Calculated properties

Within ωB97M-V/SMD//B3LYP-D4, the aqueous cleavage of the Si-O bond of Si(OH)2F-OH by acid hydrolysis with H3O⁺ (3 further explicit waters, etchant at 1 mol/L, associative path) (remark: this method missed its lab check; probably too high, as the hydronium must stay beside the bond) is found to have an effective activation Gibbs energy at 25 °C (maximum rise above the lowest preceding minimum, reactants included) of 62.3 kJ/mol, a log10 k (Eyring, per bond, k in s⁻¹, 25 °C, 1 M etchant) of 1.9 and a log_10 of the per-bond second-order Eyring rate constant (M⁻¹ s⁻¹) at 25 °C in the dilute limit of 1.9.

Within PBE0-D3(BJ)/SMD//B3LYP-D4, the splitting of Sn(OH)3-OSn(OH)3 (SnO2 model cluster) at the Sn–O bond by H2O2 (its O–O bond remaining unbroken) under aqueous conditions (3 further explicit waters, etchant at 1 mol/L, an alternative to the lowest path found, a path on which the metal first binds the new group) (remark: this method missed its lab check; rough, as a constrained structure stands in for a saddle; the metal has fewer neighbors than in many solids, so may react far more easily than its film; the metal may hold too few waters; ωB97M-V's barriers on metals are below measured ones; forms with a further bridge, which can be much lower, were left out) is found to have an effective activation Gibbs energy at 25 °C (maximum rise above the lowest preceding minimum, reactants included) of 44.4 kJ/mol.

aqueous-phase scission of the scandium–nitrogen bond in ScF2(H2O)-NHSc(OH)2(H2O) (a molecular model for ScN) by HF (3 further explicit waters, etchant at 1 mol/L, a path on which the metal first binds the new group) was studied in LC-ωPBE-D3(BJ)/SMD//B3LYP-D4 (remark: this method missed its lab check; the metal has fewer neighbors than in many solids, so may react far more easily than its film; the metal may hold too few waters; ωB97M-V's barriers on metals are below measured ones; forms with a further bridge, which can be much lower, were left out), where its effective activation Gibbs energy at 25 °C (maximum rise above the lowest preceding minimum, reactants included) equals 49.9 kJ/mol and its log10 k (Eyring, per bond, k in s⁻¹, 25 °C, 1 M etchant) equals 4.0.

the aqueous cleavage of the Ti-N bond of Ti(OOH)(OH)2-NHTi(OH)3 (a cluster model of titanium nitride in peroxide) by OH⁻ (3 further explicit waters, etchant at 1 mol/L, hydrolysis) was studied in ωB97M-V/C-PCM//B3LYP-D4 (remark: this method missed its lab check; the metal has fewer neighbors than in many solids, so may react far more easily than its film; the metal may hold too few waters; ωB97M-V's barriers on metals are below measured ones; forms with a further bridge, which can be much lower, were left out), where its effective activation Gibbs energy at 25 °C (maximum rise above the lowest preceding minimum, reactants included) equals 15.1 kJ/mol and its log10 k (Eyring, per bond, k in s⁻¹, 25 °C, 1 M etchant) equals 10.2.

the aqueous cleavage of the Si-Si bond of SiF3-SiH(SiH3)2 (a cluster model of silicon) by HF (3 further explicit waters, etchant at 1 mol/L, an alternative to the lowest path found, associative path) was studied in ωB97M-V/C-PCM//B3LYP-D4 (remark: this method missed its lab check), where its effective activation Gibbs energy at 25 °C (maximum rise above the lowest preceding minimum, reactants included) equals 101.9 kJ/mol.

Within r2SCAN-D4/SMD//B3LYP-D4, the aqueous cleavage of the Si-H bond of SiH3-H by F⁻ with NH4⁺ (3 further explicit waters, etchant at 1 mol/L, its parts already together, associative path) (remark: this method missed its lab check) is found to have an effective activation Gibbs energy at 25 °C (maximum rise above the lowest preceding minimum, reactants included) of 75.0 kJ/mol and a log10 of the pseudo-first-order Eyring rate constant per bond in s⁻¹ at 25 °C and 1 mol/L preassociated etchant of -0.3.

acid hydrolysis of the Si–O bond in the SiO2 cluster model Si(OH)3-OSiH3 by aqueous H3O⁺ (6 further explicit waters, etchant at 1 mol/L, associative path) was studied in ωB97M-V/SMD//B3LYP-D4 (remark: this method missed its lab check; probably too high, as the hydronium must stay beside the bond), where its effective activation Gibbs energy at 25 °C (maximum rise above the lowest preceding minimum, reactants included) equals 72.9 kJ/mol, its log10 k (Eyring, per bond, k in s⁻¹, 25 °C, 1 M etchant) equals 0.0 and its log_10 of the per-bond second-order Eyring rate constant (M⁻¹ s⁻¹) at 25 °C in the dilute limit equals 0.0.

the Si-N cleavage reaction in silicon nitride wet etching by aqueous OH⁻ (model cluster SiF3-NHSiH3) (2 further explicit waters, etchant at 1 mol/L, associative path) was studied in LC-ωPBE-D3(BJ)/SMD//B3LYP-D4 (remark: this method missed its lab check; ωB97M-V's Si-N barriers are far below those from measured etch rates), where its effective activation Gibbs energy at 25 °C (maximum rise above the lowest preceding minimum, reactants included) equals 57.9 kJ/mol and its log10 k (Eyring, per bond, k in s⁻¹, 25 °C, 1 M etchant) equals 2.7.

Within r2SCAN-D4/SMD//B3LYP-D4, the Zr-O bond-breaking step in wet etching of ZrO2 (modeled by the Zr(OH)3-OZr(OH)3 cluster) by liquid water (2 further explicit waters, in pure water, hydrolysis) (remark: this method missed its lab check; rough, as its top isn't a saddle; the metal has fewer neighbors than in many solids, so may react far more easily than its film; the metal may hold too few waters; ωB97M-V's barriers on metals are below measured ones; forms with a further bridge, which can be much lower, were left out) is found to have an effective activation Gibbs energy at 25 °C (maximum rise above the lowest preceding minimum, reactants included) of 44.8 kJ/mol and a log10 of the reaction rate per bond in 1/s from the Eyring equation for pure water at 25 °C of 4.9.

the aqueous cleavage of the Si-C bond of Si(OH)3-CH3 (a cluster model of a low-k organosilicate) by F⁻ (2 further explicit waters, etchant at 1 mol/L, associative path) was studied in LC-ωPBE-D3(BJ)/SMD//B3LYP-D4 (remark: this method missed its lab check), where its effective activation Gibbs energy at 25 °C (maximum rise above the lowest preceding minimum, reactants included) equals 159.2 kJ/mol and its log10 k (Eyring, per bond, k in s⁻¹, 25 °C, 1 M etchant) equals -15.1.

Within ωB97M-V/C-PCM//B3LYP-D4, the aqueous cleavage of the Si-O bond of Si(OH)2F-OH by HF2⁻ with NH4⁺ (3 further explicit waters, etchant at 1 mol/L, its parts already together, associative path) (remark: this method missed its lab check) is found to have an effective activation Gibbs energy at 25 °C (maximum rise above the lowest preceding minimum, reactants included) of 30.2 kJ/mol and a log10 of the pseudo-first-order Eyring rate constant per bond in s⁻¹ at 25 °C and 1 mol/L preassociated etchant of 7.5.

Within PBE0-D3(BJ)/SMD//B3LYP-D4, the aqueous cleavage of the Si-O bond of SiF-O at a corner of the prism Si6O9, on the edge between its two triangles, whose other corners bear H (a cluster model of SiO2) by HF with H3O⁺ (3 further explicit waters, etchant at 1 mol/L, its parts already together, associative path) (remark: this method missed its lab check) is found to have an effective activation Gibbs energy at 25 °C (maximum rise above the lowest preceding minimum, reactants included) of 68.9 kJ/mol and a log10 of the pseudo-first-order Eyring rate constant per bond in s⁻¹ at 25 °C and 1 mol/L preassociated etchant of 0.7.

Within ωB97M-V/SMD//B3LYP-D4, hydrolytic cleavage of the Si-C linkage of SiF3-C6H5 by H3O⁺(aq) (cluster model, low-k film as deposited or plasma-treated) (3 further explicit waters, etchant at 1 mol/L, an alternative to the lowest path found, associative path) (remark: this method missed its lab check; probably too high, as the hydronium must stay beside the bond) is found to have an effective activation Gibbs energy at 25 °C (maximum rise above the lowest preceding minimum, reactants included) of 153.0 kJ/mol.

the water-driven breaking of the Si–O bond in Si(OH)3–OPO(OH)2 (model cluster for PSG) in aqueous solution, promoted by NH3 (3 further explicit waters, etchant at 1 mol/L, associative path) was studied in PBE0-D3(BJ)/SMD//B3LYP-D4 (remark: this method missed its lab check), where its effective activation Gibbs energy at 25 °C (maximum rise above the lowest preceding minimum, reactants included) equals 52.5 kJ/mol and its log10 k (Eyring, per bond, k in s⁻¹, 25 °C, 1 M etchant) equals 3.6.

HF2⁻-mediated Ge–Si bond breaking with NH4⁺ participation in the SiGe model compound GeH2(OH)-SiH3 in water (3 further explicit waters, etchant at 1 mol/L, its parts already together, an alternative to the lowest path found, associative path) was studied in r2SCAN-D4/SMD//B3LYP-D4 (remark: this method missed its lab check; rough, as a constrained structure stands in for a saddle; ωB97M-V's barriers for Ge and SiGe are far above those from measured etch rates), where its effective activation Gibbs energy at 25 °C (maximum rise above the lowest preceding minimum, reactants included) equals 147.8 kJ/mol.

aqueous-phase scission of the indium–oxygen bond in InF2(H2O)-OIn(OH)2(H2O) (a molecular model for In2O3) by HCl (3 further explicit waters, etchant at 1 mol/L, its parts already together, a path on which the metal first binds the new group) was studied in ωB97M-V/SMD//B3LYP-D4 (remark: this method missed its lab check; the metal has fewer neighbors than in many solids, so may react far more easily than its film; the metal may hold too few waters; ωB97M-V's barriers on metals are below measured ones; forms with a further bridge, which can be much lower, were left out), where its effective activation Gibbs energy at 25 °C (maximum rise above the lowest preceding minimum, reactants included) equals 39.0 kJ/mol and its log10 of the pseudo-first-order Eyring rate constant per bond in s⁻¹ at 25 °C and 1 mol/L preassociated etchant equals 6.0.